According to Stillinger-Weber (force field), Cd3Hg2SeTe4 in R3m (-2.4% biaxial strain in the (10-10) plane) has an average volume per atom of 32 Å^3/atom.
At the HSE level, BaSrHf2O6 in R3 (at 5 GPa) shows a calculated VBM–CBM gap of 6.1 eV.